DFT results

| crystal | space group | case | functional | remark | result |
|---|---|---|---|---|---|
| wurtzite ZnO | P63mc | N on O's site next to N on O's site, charge +2, C1 symmetry, atom: one of the defect's two N, with 1 N and 2 Zn as neighbours | r2SCAN | the structure may be metastable in r2SCAN; the structure changed as it relaxed | maximum eigenvalue of the atom's 3×3 on-site Hessian block (all other atoms frozen) 129.7 eV/Å²; on-site force constant along the intermediate principal axis (all other atoms fixed) 3.03 eV/Å²; minimum principal value of the onsite force-constant tensor Φ$_{ii}$ (all other atoms clamped) 2.43 eV/Å² |
| Cl at the (10-12)[1-210] symmetric tilt grain boundary of hcp Ru | - | solute swapped for a Ru atom 1.9 Å from the plane of the boundary, one per 0.69 nm² of boundary area | r2SCAN | this method missed its lab check | solute segregation energy, referenced to a substitutional site in bulk Ru (negative values favour segregation) -0.64 eV |
| amorphous form of InGaZnO$_4$ | - | O atom (bonded to 4 In at 2.09 to 2.32 Å), quenched, defect-free, sample ID 3 | r2SCAN | such values missed their lab check; a learned potential made the glass | nuclear quadrupole coupling constant C_Q of ¹⁷O 3.76 MHz; EFG asymmetry parameter η 0.28 |
| bare Si(001)-2×1 surface | - | reaction Si2Cl6(g) → Si2Cl5* + Cl* (dissociative adsorption; the two halves go to the two atoms of one dimer) at whichever two nearby dimer atoms give the lowest path (bare Si and bare Si), surface supercell of 2.36 nm² | transition-state theory on HSE06-D3(BJ)//r2SCAN+rVV10 | r2SCAN+rVV10 missed its lab check on barriers; a lower path may exist | log10 of the rate constant in s⁻¹ from the adsorbed state at 800 °C 9.8; log10 of the rate constant in s⁻¹ from the adsorbed state at 1000 °C 10.2 |
| amorphous oxide with a metal composition of In:Ga:Zn = 2:1:1 | - | In atom (bonded to 4 O at 2.01 to 2.19 Å), quenched, defect-free, sample ID 7 | HSE06 on r2SCAN geometries | such values missed their lab check, which had only other elements; a learned potential made the glass | ¹¹⁵In quadrupolar coupling constant C_Q 370 MHz |
| titanium disilicide | Fddd | Al$_{\mathrm{Si}}$ defect | RPBE on r2SCAN geometries | not checked against measurements | solution energy of Al relative to bulk Al and bulk Si 0.37 eV |
| gaseous WOF4(NHMe2) | - | name: (dimethylamine)tetrafluorooxotungsten | ωB97M-V//ωB97X-D3(BJ) | not checked against measurements | vertical ionisation energy (VIE) 11.12 eV; adiabatic ionization energy (cation is a weakly bound complex of fragments) 9.11 eV; vertical EA 1.28 eV; adiabatic electron affinity (EA_a) 1.88 eV; vertical detachment energy of the anion 2.54 eV |
| gaseous Ru(acac)3 | - | name: tris(acetylacetonato)ruthenium | ωB97M-V//ωB97X-D3(BJ) | - | Ru 4d AO contribution to the ionized MO (vertical ionization) 77 %; O 2p AO contribution to the ionized MO (vertical ionization) 15 %; C 2p AO contribution to the ionized MO (vertical ionization) 6 %; RMS radius of the orbital vacated by vertical ionization 1.5 angstrom |
| otherwise clean Ge$_{0.875}$Sn$_{0.125}$(001)-(2×1) coherently strained to Ge (−1.9% strain) | - | reaction H* + H* → H2(g) (recombinative desorption) at neighbouring atoms of two dimers in one row (Ge-H and Ge-H), surface supercell of 2.56 nm² | r2SCAN+rVV10 | this method missed its lab check on barriers; a state with two lone dangling bonds may have a lower, spin-polarized form; one random arrangement of the alloy | activation energy 1.35 eV; reverse activation barrier measured from the adsorbed final state 0.35 eV |
| N$_2$O adsorption on fluorinated monoclinic HfO$_2$(001), bridging F coverage 7.6 nm⁻² | - | molecular adsorption, coverage 0.95 nm⁻² | RPBE-D3//r2SCAN+rVV10 | not checked against measurements; one of several forms of this termination; the surface is metastable, as it has a lower form | adsorbate binding energy E$_b$ (more negative = stronger binding) -0.30 eV |
| Ga vacancy with added 2 H near the interface of amorphous SiO2 on amorphous InGaZnO4 (model 2) | - | 2.4 Å from interface 1 on the amorphous InGaZnO$_4$ side | HISS | one site in one model; the defect moves or rebonds away from this site; includes a wider rearrangement of the stack; not checked against measurements | binding energy of 2 H relative to free atoms (positive = bound), in charge state 0 before and after 8.13 eV; binding energy of 2 H relative to free atoms (positive = bound), in charge state -1 before and after 9.29 eV; total binding energy with respect to 2 isolated H atoms (positive = stable), Fermi level at the a-InGaZnO$_4$ conduction band edge 6.99 eV |
| monoclinic ZrO2 | P21/c | Sn on Zr's site, charge -2, atom: O with 3 Zr at 2.11 to 2.19 Å and 1 Sn at 2.60 Å, 2.6 Å from the defect | HSE06 ΔSCF on r2SCAN geometries | such values missed their lab check | O 1s core-level shift relative to the same site in the perfect crystal -0.98 eV; ΔE$_B$(O 1s) relative to the perfect-crystal O site average -0.73 eV |
| O_i defect in amorphous In-Ga-Zn oxide, cation ratio In:Ga:Zn = 4:1:1 | - | at a site where it rests at charge 0 as a peroxide ion, with O bonded to In at 2.12 Å, Ga at 2.18 Å, and O bonded to Zn at 1.97 Å, In at 2.12 Å | DD-PBE0 | a learned potential made the glass; not checked against measurements, and a related check on crystals missed; a single hole may be bound too weakly; one site in one model; includes a lasting rearrangement of the glass; a lower form of another sort isn't counted | effective correlation energy U -0.68 eV |
| SiGe (F-43m) at 6.25% Ga occupancy of the Si site (1.5×10²¹ Ga atoms per cm³) | - | ordered alloy, periodically repeated neutral dopants, lattice constants fixed at the undoped r2SCAN values, no SOC | LAK on r2SCAN geometries | not checked against measurements | Fermi-surface band velocity as a fraction of the undoped band's, corrected for folding by the dopant superlattice 1.01; retained spectral weight (unfolded band, Fermi surface) 80 %; fraction of the band's weight on gallium at the Fermi surface 8.2 %; replaced-atom character of the undoped band at the Fermi surface 2.6 % |
| Si adatom on the Ca/Si-terminated (001) surface of CrB-type CaSi | - | ideal bulk termination | r2SCAN | this method missed its lab check on pure metals' adatoms; uses lower magnetic states in which it wasn't relaxed; this ideal face wouldn't be stable in equilibrium | migration energy barrier in the [100] direction 1.56 eV; Arrhenius activation energy for diffusion (formation + migration) in direction [100], stoichiometric material at 300 °C 1.78 eV |
| neutral Mg atom interacting with a neutral Re atom in vacuum | - | lowest potential curve found, separated-atom asymptote set to zero | scalar-relativistic Hartree-Fock | not checked against measurements | interatomic potential at 0.25 Å 8538.5 eV; interatomic potential at 0.3 Å 5425.3 eV; interatomic potential at 0.35 Å 3624.9 eV; interatomic potential at 0.4 Å 2524.6 eV; interatomic potential at 0.45 Å 1807.3 eV; interatomic potential at 0.5 Å 1312.1 eV |